Calculated properties

tetragonal BaMg2AgZn in I4mm, no. 107; r2SCAN meta-GGA; states at the Fermi level per eV per atom of its element (Ba 5d) 1.22; states at the Fermi level per eV per atom of its element (Ag 4d) 0.030; states at the Fermi level per eV per atom of its element (Zn 3d) 0.005
monoclinic Ba3Pd4Bi2 in C2/m, no. 12; r²SCAN+rVV10 (remark: metallic, and in good metals electrons carry most of the heat); bulk over shear modulus 2.86; longitudinal sound speed 3.12 km/s; transverse sound speed 1.52 km/s; mean sound speed 1.71 km/s; Debye temperature 168 K; minimum lattice thermal conductivity 0.37 W/(m K)
tetragonal Ta2Cr in I4/mmm, no. 139; r2SCAN meta-GGA; energy of formation 0.1 eV per atom
orthorhombic YbMnGe in Pnma, no. 62; r2SCAN meta-GGA; reflectance (450 nm) 49 %; reflectance (550 nm) 45 %; reflectance (633 nm) 49 %; reflectance (650 nm) 48 %